crystal, symmetry, system, theory, remark, result
AuAsO4, C2/c, Ge on As's site, r2SCAN with HSE06 band edges, further charges may be stable, zero phonon line (electron capture at charge 0) 2.21 eV; relaxation energy (electron capture at charge 0) 0.53 eV; mean phonon energy (electron capture at charge 0) 76 meV; lower bound on the Huang Rhys factor (electron capture at charge 0) 7.0; classical barrier to nonradiative capture (electron capture at charge 0) 1.31 eV; emission peak if radiative (electron capture at charge 0) 1.67 eV
trigonal Ti₃O, P312, "O_Ti + Ti_O antisite pair, charge: 0", DFT-r2SCAN, "ends as another defect, in which an exchanged atom lies far from the site that it was given", energy to exchange two nearby atoms 5.71 eV
tetragonal Ti₂Ni₂GaSb, I4̄2d, Te_{Sb} defect, r2SCAN with HSE06 band edges, further charges may be stable, transition level above valence band (+1/0) 0.70 eV; transition level below conduction band (+1/0) 0.02 eV
β-Ga₂O₃, C2/m, nearest-neighbor S_{O}–Ge_{Ga} pair, DFT-r2SCAN, -, metastable transition level above valence band (+4/+3) -0.73 eV; metastable transition level above valence band (+3/+2) 0.55 eV; metastable transition level above valence band (+2/+1) -0.10 eV
diamond-cubic Ge, Fd-3m, N on Ge's site next to N on Ge's site, DFT-HSE06, -, net spin moment (charge 0) 0 μB
Co2Mn0.25Ti0.75Sn, Fm-3m, random alloy, DFT-r2SCAN, -, volume 14 Å³/atom
triclinic LaCuW₂O₈, P1̄, "Cu_La + La_Cu antisite pair, charge: 0", DFT-r2SCAN, "ends as another defect, in which an exchanged atom lies far from the site that it was given", energy to exchange two nearby atoms 2.12 eV
monoclinic InGaZnO₄, P2/m, "nearest-neighbor V_{In}–N_{O} pair, ordered alloy", DFT-r2SCAN, the host may rearrange around v_In(0), binding energy (positive if they attract) (N_O(0) + v_In(0) → N_O–v_In(0)) 3.08 eV
tetragonal V₆MoMn, P4/mmm, "(001) facet, 2 V termination above VMn", DFT-r2SCAN, -, work function 3.5 eV
Sc3Fe2Si3, Cmcm, "(010) surface, ending in 2 Sc over 2 Si", DFT-r2SCAN, -, tensile surface stress averaged over directions 0.6 N/m
monoclinic Na₃DyCl₆, P2₁/c, Naᵢ defect, r2SCAN+rVV10 with HSE06 band edges, further charges may be stable, zero phonon line (hole capture at charge 0) 5.49 eV; relaxation energy (hole capture at charge 0) 1.04 eV; mean phonon energy (hole capture at charge 0) 26 meV; lower bound on the Huang Rhys factor (hole capture at charge 0) 40.1; classical barrier to nonradiative capture (hole capture at charge 0) 4.76 eV; emission peak if radiative (hole capture at charge 0) 4.45 eV
Ge3N4, P31c, self-trapped hole, DFT-r2SCAN, -, trapping energy 0.27 eV; level above valence band 0.92 eV; distortion energy 0.65 eV
argyrodite Ag₈GeS₆, -, "P_{S} defect, Wyckoff site 4a, (x, y, z) = (0.12, 0.27, -0.01), atomic chemical potentials minimizing the defect formation energy", r2SCAN with HSE06 band edges, -, formation energy with Fermi level in mid gap 0.95 eV
trigonal La₂Co₃, P3̄m1, -, r2SCAN+rVV10, -, site moments (La) 0.11 μB
SnGeTe2, R3m, "N on Te's site, site 3a at 0 0 0.78, in the growth that favours it most", r2SCAN+rVV10 with HSE06 band edges, -, formation energy with Fermi level at valence band top (charge 0) 2.28 eV; formation energy with Fermi level at valence band top (charge -1) 2.29 eV
Cu2Al2TeS3, C2, "Al on Cu's site, in the growth that favours it most", r2SCAN with HSE06 band edges, further charges may be stable, formation energy with Fermi level in mid gap 1.57 eV
orthorhombic Ba₅Sb₄, Cmce, "Ge_{Sb} defect, Wyckoff position 8f (0, 0.11, 0.61)", r2SCAN+rVV10 with HSE06 band edges, further charges may be stable, unpaired electrons (charge 0) 1; unpaired electrons (charge -1) 0.00
monoclinic GdBr₂Cl, C2/m, -, r2SCAN+rVV10, -, energy above hull 44 meV/atom; cohesive energy 4.41 eV/atom; density 4.27 g/cm³
alpha-Al₂O₃, -, nearest-neighbor La_{Al}–Ca_{Al} pair, DFT-HSE06, the host may rearrange around Ca_Al–La_Al(+1), binding energy (positive if they attract) (Ca_Al(0) + La_Al(+1) → Ca_Al–La_Al(+1)) 0.67 eV
Hf2InC MAX phase, P63/mmc, "neutral C vacancy, C-rich", DFT-r2SCAN, -, defect formation energy 3.9 eV
MgAsS3, C2/m, -, DFT-HSE06, -, calculated layer band gap 3.33 eV
LaV2O6(IO3), Pbcm, interstitial La, r2SCAN with HSE06 band edges, further charges may be stable, transition level above valence band (+3/+2) 2.45 eV; transition level below conduction band (+3/+2) 1.51 eV
trigonal SrB₁₂H₁₂, P31c, "(101̄0) facet, H termination above a half-occupied layer of H, BH and BH, from the bulk band edges", DFT-r2SCAN, -, ionization energy 8.1 eV
monoclinic Mg₂Ag₂In, C2/c, "(001) facet, Ag termination above Mg", DFT-r2SCAN, -, surface energy 0.9 J/m2
monoclinic BaZn₂(AsO₄)₂, P2₁/c, Hᵢ defect, r2SCAN with HSE06 band edges, -, emission width at 300 K (hole capture at charge -1) 0.72 eV
trigonal Zn₂SeS, P3m1, "S_{Zn} defect, Wyckoff site 1b, x = 1/3, y = 2/3, z = 0.48", DFT-HSE06, further charges may be stable, transition level above valence band (0/-1) 1.32 eV; transition level below conduction band (0/-1) 1.34 eV; transition level above valence band (-1/-2) 1.72 eV; transition level below conduction band (-1/-2) 0.94 eV
tetragonal BaAu₂Se₂, I4₁/amd, "(110) facet, a half-occupied layer of Au termination above BaSe₂, from the bulk band edges", r2SCAN+rVV10, -, ionization energy 5.6 eV
orthorhombic Ba₂BiInSe₅, Cmc2₁, V_{Bi} defect, r2SCAN+rVV10 with HSE06 band edges, further charges may be stable, unpaired electrons (charge +3) 0.00; unpaired electrons (charge +1) 0.00; unpaired electrons (charge -2) 1; unpaired electrons (charge -3) 0.00
hexagonal La(OH)₃, P6₃/m, "(101̄0) facet, O termination above 2 H, from the bulk band edges", DFT-HSE06, -, electron affinity 1.1 eV
cubic Hg₃CdTe₄, P4̄3m, "(210) facet, a half-occupied layer of Hg termination above 2 Te", r2SCAN+rVV10, -, surface energy 0.4 J/m2
monoclinic NaVO₂F₂, P2₁, Mg_{Na} defect, r2SCAN with HSE06 band edges, further charges may be stable, transition level above valence band (+1/0) 2.69 eV; transition level below conduction band (+1/0) 1.17 eV
InAlSb2, I-42d, Mg on Al's site, r2SCAN+rVV10 with HSE06 band edges, -, transition level above valence band (0/-1) 0.03 eV; transition level below conduction band (0/-1) 1.30 eV